DFT results

Compound & System & Theory & Result \\
\hline
the reactant complex of the gas-phase ligand exchange NbH3Cp2 + Al(CH3)3 → NbH3(CH3)Cp + Al(CH3)2Cp & singlet & ωB97X-D3(BJ) & entropy at 298 K and 1 bar relative to the separated reactants -174.4 J/(mol K); Nb-Al distance (additional bond between the two reactants) 3.42 Å; Nb-Al Mayer bond order (additional bond between the two reactants) 0.23; H-Al distance (additional bond between the two reactants) 1.80 Å; H-Al Mayer bond order (additional bond between the two reactants) 0.23; total Hirshfeld charge on the first reactant's atoms 0.30 e \\
prereaction complex for gas-phase formation of Ta(CH$_3$O)(CH$_3$)$_3$Cl and HCl from Ta(CH$_3$)$_3$Cl$_2$ and CH$_3$OH by protonolysis & singlet & ωB97X-D3(BJ) & entropy at 298 K and 1 bar relative to the separated reactants -158.4 J/(mol K); total Hirshfeld charge on the first reactant's atoms -0.18 e \\
the product complex of the gas-phase abstraction Nb(CH3)3Cl2 + NH2 → Nb(CH2)(CH3)2Cl2 + NH3 & doublet & ωB97X-D3(BJ) & entropy at 298 K and 1 bar relative to the separated reactants -141.3 J/(mol K); Nb-N distance (additional bond between the two reactants) 2.36 Å; Nb-N Mayer bond order (additional bond between the two reactants) 0.40; total Hirshfeld charge on the first reactant's atoms -0.09 e; net spin population on the first reactant's atoms 0.99 \\
intermediate of the gas-phase ligand exchange MoO2F2 + Al(N(CH3)2)3 → MoO2(N(CH3)2)F + Al(N(CH3)2)2F & singlet, with both the old and the new bonds & ωB97X-D3(BJ) & entropy at 298 K and 1 bar relative to the separated reactants -184.9 J/(mol K); total Hirshfeld charge on the first reactant's atoms -0.13 e \\
intermediate complex in the ligand exchange ScBr$_3$ + Ga(CH$_3$)$_3$ → Sc(CH$_3$)Br$_2$ + Ga(CH$_3$)$_2$Br in the gas phase & singlet, with both the old and the new bonds & ωB97X-D3(BJ) & entropy at 298 K and 1 bar relative to the separated reactants -177.2 J/(mol K); total Hirshfeld charge on the first reactant's atoms -0.11 e \\
reactant complex of the gas-phase protolysis Ir(EtCp)(CO)2 + HCOOH → Ir(HCOO)(CO)2 + EtCpH & singlet; EtCpH: 1-ethylcyclopentadiene & ωB97X-D3(BJ) & entropy at 298 K and 1 bar relative to the separated reactants -161.0 J/(mol K); total Hirshfeld charge on the first reactant's atoms 0.08 e \\
the reactant complex of the gas-phase protolysis Hf(CH3O)3(OH) + H2O → Hf(CH3O)2(OH)2 + CH3OH & singlet & ωB97X-D3(BJ) & entropy at 298 K and 1 bar relative to the separated reactants -151.9 J/(mol K); total Hirshfeld charge on the first reactant's atoms -0.16 e \\
the product complex of the gas-phase ligand exchange Hf(C2H5)Cl3 + Zn(C2H5)2 → Hf(C2H5)2Cl2 + Zn(C2H5)Cl & singlet & ωB97X-D3(BJ) & entropy at 298 K and 1 bar relative to the separated reactants -175.6 J/(mol K); Cl-Zn distance (additional bond between the two reactants) 2.33 Å; Cl-Zn Mayer bond order (additional bond between the two reactants) 0.54; total Hirshfeld charge on the first reactant's atoms -0.11 e \\
intermediate complex in the gas-phase insertion reaction of MoI$_4$ with SiF$_2$ forming Mo(SiF$_2$I)I$_3$ & triplet, with both the old and the new bonds, off the path & ωB97X-D3(BJ) & entropy at 298 K and 1 bar relative to the separated reactants -154.5 J/(mol K); I-Si distance (additional bond between the two reactants) 2.76 Å; I-Si Mayer bond order (additional bond between the two reactants) 0.43; total Hirshfeld charge on the first reactant's atoms 0.03 e; net spin population on the first reactant's atoms 1.95 \\
the reactant complex of the gas-phase ligand exchange Nb((CH3)3CN)(N(CH3)2)3 + AlH(CH3)2 → NbH((CH3)3CN)(N(CH3)2)2 + Al(N(CH3)2)(CH3)2 & singlet & ωB97X-D3(BJ) & entropy at 298 K and 1 bar relative to the separated reactants -202.3 J/(mol K); Nb-Al distance (additional bond between the two reactants) 2.88 Å; Nb-Al Mayer bond order (additional bond between the two reactants) 0.19; N-Al distance (additional bond between the two reactants) 1.91 Å; N-Al Mayer bond order (additional bond between the two reactants) 0.68; total Hirshfeld charge on the first reactant's atoms 0.24 e \\
intermediate complex in the ligand exchange TiH$_3$I + BH$_3$ → TiH$_4$ + BH$_2$I in the gas phase & singlet, with both the old and the new bonds & ωB97X-D3(BJ) & entropy at 298 K and 1 bar relative to the separated reactants -144.6 J/(mol K); Ti-B distance (additional bond between the two reactants) 2.26 Å; Ti-B Mayer bond order (additional bond between the two reactants) 0.36; Ti-H distance (additional bond between the two reactants) 1.98 Å; Ti-H Mayer bond order (additional bond between the two reactants) 0.25; total Hirshfeld charge on the first reactant's atoms 0.11 e \\
exit-channel complex of the gas-phase RuH$_2$Cl$_2$ + AlH$_3$ → RuH$_3$Cl + AlH$_2$Cl ligand exchange & triplet & ωB97X-D3(BJ) & entropy at 298 K and 1 bar relative to the separated reactants -143.1 J/(mol K); Ru-Al distance (additional bond between the two reactants) 2.41 Å; Ru-Al Mayer bond order (additional bond between the two reactants) 0.59; Ru-H distance (additional bond between the two reactants) 1.83 Å; Ru-H Mayer bond order (additional bond between the two reactants) 0.41; total Hirshfeld charge on the first reactant's atoms -0.13 e \\